Computed values

At the rev-vdW-DF2//r2SCAN+rVV10 level, the etch step *Ga + *PH2 + HBr(g) → *Ga-Br + PH3(g) (HBr turning PH2 into PH3; once the site has reacted with 2 HBr) on bare GaP(110) (1.25 nm² cell) (remark: not checked against measurements; a better way to the gas may need less) shows a reaction energy of the product desorption step of 0.82 eV.
According to RPBE//r2SCAN+rVV10, the etch step (*O)SiF3 + PF3(g) → *OPF2 + SiF4(g) (PF3 breaking the last Si-O back bond; once the site has reacted with 1 HF) on α-quartz SiO2(0001) with 9.7 geminal silanols per nm² (1.44 nm² cell) (remark: not checked against measurements; a better way to the gas may need less) has an energy required to desorb the volatile reaction product of -0.13 eV.